DFT results

Cr2CoRu (Pmmm) by r2SCAN + spin-orbit coupling → orbital moment of Ru for c-axis magnetisation 0.046 Bohr magnetons, Ru orbital moment for magnetization along the a axis 0.049 Bohr magnetons
HfCoRhIn (F-43m) by r2SCAN + spin-orbit coupling → Rh orbital moment for magnetization along the a axis 0.007 Bohr magnetons
Mg2Co2Si (P4/mbm, #127) by r2SCAN + spin-orbit coupling → orbital moment of Co for c-axis magnetisation 0.050 Bohr magnetons
Ag2Cr2AsS6 (C2/m, #12) by r2SCAN + spin-orbit coupling → orbital moment of Cr with magnetisation in the [1 0 −0.08] direction -0.017 Bohr magnetons
Ti3Mn2Ga3 (P-62m, #189) by r2SCAN + spin-orbit coupling → orbital moment of Ti for c-axis magnetisation -0.011 Bohr magnetons, orbital moment of Mn for c-axis magnetisation 0.006 Bohr magnetons, Ti orbital moment for magnetization along the a axis -0.012 Bohr magnetons, Mn orbital moment for magnetization along the a axis 0.006 Bohr magnetons
Cr2Rh8Pt (C2/m, #12) by r2SCAN + spin-orbit coupling → orbital moment of Cr with magnetisation in the [0.83 0 1] direction 0.012 Bohr magnetons, orbital magnetic moment of chromium with spins along the b axis 0.017 Bohr magnetons
ThMn12-type ZrFe12 (I4/mmm) by r2SCAN + spin-orbit coupling → orbital moment of Zr for c-axis magnetisation -0.019 Bohr magnetons, Zr orbital moment for magnetization along the a axis -0.023 Bohr magnetons
TiMnRuGe (I-4m2, #119) by r2SCAN + spin-orbit coupling → orbital moment of Mn for c-axis magnetisation 0.025 Bohr magnetons, Mn orbital moment for magnetization along the a axis 0.018 Bohr magnetons
BiRuO4 (Cmcm, #63) by r2SCAN + spin-orbit coupling → orbital moment of Ru for c-axis magnetisation -0.021 Bohr magnetons, orbital moment of Ru with magnetisation in the [1 0.86 0] direction -0.019 Bohr magnetons
K3Mn2Cl2F5 (I4/mmm, #139) by r2SCAN + spin-orbit coupling → orbital moment of Mn for c-axis magnetisation 0.002 Bohr magnetons, orbital magnetic moment of manganese with spins along [1 −1 0] 0.003 Bohr magnetons
V2MoMn (P4/mmm, #123) by r2SCAN + spin-orbit coupling → orbital moment of Mn for c-axis magnetisation 0.012 Bohr magnetons, Mn orbital moment for magnetization along the a axis 0.011 Bohr magnetons
Cr2Ni5Rh2 (C2/m, #12) by r2SCAN + spin-orbit coupling → orbital magnetic moment of chromium with spins along [1 −1 1] 0.016 Bohr magnetons, orbital magnetic moment of rhodium with spins along [1 −1 1] -0.004 Bohr magnetons, orbital moment of Cr with magnetisation in the [0.10 1 0.26] direction 0.007 Bohr magnetons, orbital moment of Rh with magnetisation in the [0.10 1 0.26] direction -0.001 Bohr magnetons